First-principles data

| compound | system | method | remark | result |
|---|---|---|---|---|
| wurtzite AlN (0001) slab model (space group P63mc, 4 cation layers, no substrate) | 2×2 surface unit cell (33 Å²) with 3 each of OH⁻ and H⁺ adsorbed on the positive and negative sides, respectively | one-shot HSE06 on r2SCAN+rVV10 orbitals and geometries | this method missed its lab check; sensitive to the arrangement of H; the k-mesh can miss a band edge | ionisation energy (from the bulk band edge, polarization's positive face) 6.30 eV; ionisation energy (from the bulk band edge, polarization's negative face) 5.07 eV |
| Cl atom loss from gas-phase HfH2Cl2⁻ to give HfH2Cl⁻ | - | ωB97M-V//ωB97X-D3(BJ) | not checked against measurements; spin-contaminated | dissociation energy at 0 K 5.64 eV |
| Co_5/θ-TaN(0001):NH (1 ML, on the next N sites) | lowest-energy geometry found, no chemical reaction with the support | r2SCAN+rVV10 | this method missed its lab check; rests on an intact structure that is metastable against reacting with the surface; the program warned about an electronic state; the slab's magnetism may be an artefact; an idealized termination; the reference is hcp Co, though this method puts fcc lower | energy per atom relative to the bulk metal 2.03 eV |
| (110)-oriented Si with an otherwise H-saturated surface | reaction SiH2CH3* + H* → SiH2* + CH4(g) (elimination from an adsorbed fragment; the group's CH3 leaves with the other site's H) at two bonded surface atoms (Ge-SiH2CH3 and Ge-H), lateral cell size 1.25 nm² | transition-state theory on HSE06-D3(BJ)//r2SCAN+rVV10 | not checked against measurements | log10 of the rate constant of crossing the barrier in s⁻¹ (from the start of the path, 400 °C) -5.4; log10 of the rate constant of crossing the barrier in s⁻¹ (from the start of the path, 600 °C) -1.0; log10 of the rate constant of crossing the barrier in s⁻¹ (from the start of the path, 800 °C) 1.7; log10 of the rate constant of crossing the barrier in s⁻¹ (from the start of the path, 1000 °C) 3.6 |
| O-vacancy defect near the interface of an amorphous HfO2 film on amorphous SiO2 | 5.5 Å into the a-HfO2 layer from interface 1, bonded to 3 Hf, EF at EV(a-HfO2), reference: O2 molecules | hybrid DFT (HSE06) | one site in one model; a lower structure may be missing; not checked against measurements | formation energy (charge +2) -1.69 eV |
| the gas-phase reaction LaCl3 → LaCl2 + Cl | - | a collision-limit estimate on ωB97M-V//PBE0-D3(BJ) | not checked against measurements | log10 of an upper bound on the high-pressure rate constant in s⁻¹ (200 °C) -41.7; log10 of an upper bound on the high-pressure rate constant in s⁻¹ (300 °C) -31.5; log10 of an upper bound on the high-pressure rate constant in s⁻¹ (400 °C) -24.3 |
| Sc-doped polar orthorhombic HfO2 (Pca2₁) with Sc on 6.25% of cation sites and charge-compensating vacancies on 1.56% of O sites | stress-free cell, one SQS of composition Hf30Sc2O63, uniform +P to -P reversal, polar ↔ spacer layers | r2SCAN+rVV10 | this method missed its lab check; another path to the same state is lower; real films switch at far lower fields | intrinsic coercive field from the path's steepest slope (forward) 18.0 MV/cm; intrinsic coercive field from the path's steepest slope (backward) 16.5 MV/cm |
| gaseous ZnMe(nPr) | name: methyl(propyl)zinc | binary-encounter-Bethe (BEB) theory on Hartree-Fock orbitals with an ωB97M-V threshold | not checked against measurements | total electron-impact ionization cross section at 70 eV 14.1 Å²; total electron-impact ionization cross section at 100 eV 13.8 Å²; total electron-impact ionization cross section at 200 eV 11.2 Å²; total electron-impact ionization cross section at 500 eV 6.85 Å²; total electron-impact ionization cross section at 1000 eV 4.27 Å² |
| amorphous In-Ga-Zn-O (In:Ga:Zn = 3:1:2) | Ga atom (bonded to 4 O; 3.46 Å from the defect) at interstitial H (charge -1; as H on metal; nearest metals In at 1.8 Å, In at 2.1 Å, Zn at 2.6 Å, Ga at 3.1 Å and In at 3.2 Å) | HSE06 on r2SCAN geometries | such values missed their lab check; a learned potential made the glass; usually not the lowest form at this charge | quadrupole coupling C_Q of ⁷¹Ga 8.1 MHz |
| transfer of the cyclo-CH2CHCHCHCHCH ligand from the Ir adatom of Ir(cyclo-CH2CHCHCHCHCH)* to the Ir(211) surface | - | harmonic transition-state theory on r2SCAN+rVV10//rev-vdW-DF2 | the same calculation in rev-vdW-DF2 missed its lab check on barriers; a lower path, on which other bonds change too, may exist | log10 of the forward rate constant in s⁻¹ (200 °C) 3.7; log10 of the forward rate constant in s⁻¹ (300 °C) 5.3; log10 of the forward rate constant in s⁻¹ (400 °C) 6.5; log10 of the backward rate constant in s⁻¹ (300 °C, per site at unit coverages) 5.4 |
| gas-phase dissociation SiH(NEt2)⁻ → Si(NEt2) + H⁻ | - | ωB97M-V//ωB97X-D3(BJ) | not checked against measurements; more diffuse functions might bind the anion more | dissociation energy at 0 K 2.51 eV |
| [WO2(C6H5O3)(OH)(H2O)] in water | distorted octahedral, singlet, ligand bound by 1 carbonyl O and 1 phenolic O; ligand, in any protonation state: maltolate | B3LYP-D4/C-PCM with no outer waters | - | bond length from W to the ligand's phenolic O 2.020 Å; bond length from W to the ligand's carbonyl O 2.220 Å; shortest bond length from W to oxo 1.736 Å; longest bond length from W to oxo 1.741 Å; bond length from W to hydroxide 1.919 Å; bond length from W to water 2.408 Å |